DFT results

Compound & Case & Functional & Remark & Result \\
\hline
amorphous-phase InGaZnO$_4$ & O atom (bonded to 2 In, 1 Ga and 1 Zn at 1.88 to 2.23 Å), defect-free, melt-quenched sample 2 & HSE06 on r²SCAN geometries & such values missed their lab check; a learned potential made the glass & C_Q(¹⁷O) -2.22 MHz \\
a-In-Ga-O (cation ratio In:Ga = 3:1) & O atom (bonded to 3 In and 1 Ga at 1.84 to 2.28 Å), defect-free, melt-quenched sample 3 & HSE06 on r²SCAN geometries & such values missed their lab check; a learned potential made the glass & C_Q(¹⁷O) -3.07 MHz \\
In-Ga-Zn oxide (amorphous, 3:1:1 metal atomic ratio) & O atom (bonded to 3 In and 1 Ga; 3.69 Å from the defect) at an O vacancy (charge +2; the missing O was bonded to 3 In; nearest metals In at 2.6 Å, In at 2.6 Å, In at 2.7 Å, In at 3.1 Å and In at 3.5 Å) & LAK on r²SCAN geometries & such values missed their lab check; a learned potential made the glass & C_Q(¹⁷O) 2.85 MHz \\
In-Ga-Zn oxide (amorphous, 2:1:1 metal atomic ratio) & O atom (bonded to 2 In and 2 Zn; 3.18 Å from the defect) at an O vacancy (charge 0; the missing O was bonded to 2 In and 2 Zn; nearest metals Zn at 1.6 Å, In at 1.9 Å, In at 2.2 Å, Zn at 2.4 Å and In at 3.5 Å) & HSE06 on r²SCAN geometries & such values missed their lab check; a learned potential made the glass & C_Q(¹⁷O) -1.90 MHz \\
amorphous-phase Ga$_2$O$_3$ & O atom (bonded to 3 Ga; 2.83 Å from the defect) at an O vacancy holding one H (charge -1; as H on metal; the missing O was bonded to 3 Ga; nearest metals Ga at 1.3 Å, Ga at 1.6 Å, Ga at 2.6 Å, Ga at 3.5 Å and Ga at 3.5 Å) & LAK on r²SCAN geometries & such values missed their lab check; a learned potential made the glass; metals trap two of the electrons, and in HSE06 such forms are almost never as stable as charge +1 & C_Q(¹⁷O) 5.06 MHz \\
In-Ga-Zn oxide (amorphous, 1:2:1 metal atomic ratio) & O atom (bonded to 2 In and 1 Ga; to 2 In and 2 Ga without the defect; 3.34 Å from the defect) at an O vacancy (charge +2; the missing O was bonded to 1 In, 2 Ga and 1 Zn; nearest metals Ga at 2.4 Å, Zn at 2.5 Å, In at 2.5 Å, Ga at 2.8 Å and Ga at 3.6 Å) & r²SCAN & such values missed their lab check; a learned potential made the glass & C_Q(¹⁷O) -1.82 MHz; η (EFG) 0.85 \\
a-Ga-Zn-O (cation ratio Ga:Zn = 2:1) & O atom (bonded to 1 Ga and 3 Zn; 3.64 Å from the defect) at an O vacancy (charge +2; the missing O was bonded to 2 Ga and 2 Zn; nearest metals Ga at 1.8 Å, Zn at 2.3 Å, Zn at 2.6 Å, Ga at 2.6 Å and Zn at 3.0 Å) & HSE06 on r²SCAN geometries & such values missed their lab check; a learned potential made the glass; includes a lasting rearrangement of the glass & C_Q(¹⁷O) 4.35 MHz \\
amorphous In-Zn oxide (In:Zn = 1:3) & O atom (bonded to 4 Zn; 3.94 Å from the defect) at interstitial H (charge +1; as a hydroxyl; nearest metals Zn at 2.4 Å, Zn at 2.5 Å, Zn at 2.5 Å, Zn at 2.5 Å and In at 2.6 Å) & HSE06 on r²SCAN geometries & such values missed their lab check; a learned potential made the glass & C_Q(¹⁷O) -2.11 MHz \\
In-Ga-Zn oxide (amorphous, 10:1:1 metal atomic ratio) & O atom (bonded to 4 In at 2.09 to 2.27 Å), defect-free, melt-quenched sample 4 & r²SCAN & such values missed their lab check; a learned potential made the glass & C_Q(¹⁷O) -1.69 MHz; η (EFG) 0.51 \\
In-Ga-Zn oxide (amorphous, 5:1:3 metal atomic ratio) & O atom (bonded to 3 In at 2.11 to 2.31 Å), defect-free, melt-quenched sample 1 & LAK on r²SCAN geometries & such values missed their lab check; a learned potential made the glass & C_Q(¹⁷O) -2.72 MHz \\
In-Ga-Zn oxide (amorphous, 1:3:2 metal atomic ratio) & O atom (bonded to 3 In and 1 Ga at 1.84 to 2.41 Å), defect-free, melt-quenched sample 3 & r²SCAN with semicore states & such values missed their lab check; a learned potential made the glass & C_Q(¹⁷O) -2.62 MHz \\
a-Ga-Zn-O (cation ratio Ga:Zn = 5:1) & O atom (bonded to 3 Ga; 3.04 Å from the defect) at an O vacancy (charge 0; the missing O was bonded to 3 Ga; nearest metals Ga at 1.4 Å, Ga at 1.5 Å, Ga at 2.1 Å, Ga at 3.2 Å and Ga at 3.3 Å) & LAK on r²SCAN geometries & such values missed their lab check; a learned potential made the glass & C_Q(¹⁷O) 5.42 MHz \\
In-Ga-Zn oxide (amorphous, 4:2:3 metal atomic ratio) & O atom (bonded to 1 In and 2 Ga; 2.94 Å from the defect) at an O vacancy (charge 0; the missing O was bonded to 1 In, 1 Ga and 1 Zn; nearest metals In at 1.4 Å, Zn at 1.9 Å, Zn at 2.7 Å, Ga at 3.1 Å and In at 3.4 Å) & r²SCAN & such values missed their lab check; a learned potential made the glass & C_Q(¹⁷O) 4.73 MHz; η (EFG) 0.27 \\
In-Ga-Zn oxide (amorphous, 2:2:1 metal atomic ratio) & O atom (bonded to 2 In and 1 Ga at 1.83 to 2.21 Å), defect-free, melt-quenched sample 2 & HSE06 on r²SCAN geometries & such values missed their lab check; a learned potential made the glass & C_Q(¹⁷O) 5.55 MHz \\
amorphous In-Ga-Zn oxide (In:Ga:Zn = 1:1:2) & O atom (of a hydroxyl; neighbours Ga at 1.94 Å (which has 4 O), Zn at 2.05 Å (4 O), Zn at 2.21 Å (5 O); H at 0.998 Å; 1.0 Å from the defect) at interstitial H (charge +1; as a hydroxyl; nearest metals Ga at 2.4 Å, Zn at 2.5 Å, Zn at 2.6 Å, Zn at 2.8 Å and Ga at 2.9 Å) & LAK on r²SCAN geometries & such values missed their lab check; a learned potential made the glass & C_Q(¹⁷O) -4.78 MHz; η (EFG) 0.47 \\
In-Ga-Zn oxide (amorphous, 1:1:4 metal atomic ratio) & O atom (bonded to 3 In and 1 Ga at 2.09 to 2.29 Å), defect-free, melt-quenched sample 1 & LAK on r²SCAN geometries & such values missed their lab check; a learned potential made the glass & C_Q(¹⁷O) -1.74 MHz \\
a-In-Ga-O (cation ratio In:Ga = 1:1) & O atom (bonded to 4 In; 3.62 Å from the defect) at interstitial H (charge +1; as a hydroxyl; nearest metals Ga at 2.3 Å, Ga at 2.3 Å, Ga at 2.5 Å, Ga at 2.9 Å and In at 3.2 Å) & LAK on r²SCAN geometries & such values missed their lab check; a learned potential made the glass & C_Q(¹⁷O) 1.50 MHz \\
a-In-Ga-O (cation ratio In:Ga = 1:5) & O atom (bonded to 2 In and 1 Ga; to 2 In and 2 Ga without the defect; 2.89 Å from the defect) at interstitial H (charge +1; as a hydroxyl; nearest metals Ga at 2.4 Å, Ga at 2.5 Å, In at 2.7 Å, Ga at 2.8 Å and Ga at 3.0 Å) & LAK on r²SCAN geometries & such values missed their lab check; a learned potential made the glass & C_Q(¹⁷O) 3.77 MHz \\
In-Ga-Zn oxide (amorphous, 3:1:2 metal atomic ratio) & O atom (bonded to 1 In, 1 Ga and 2 Zn at 1.87 to 2.20 Å) (the lower in coupling of 2 such), defect-free, melt-quenched sample 6 & r²SCAN & such values missed their lab check; a learned potential made the glass & C_Q(¹⁷O) -2.07 MHz; η (EFG) 0.71 \\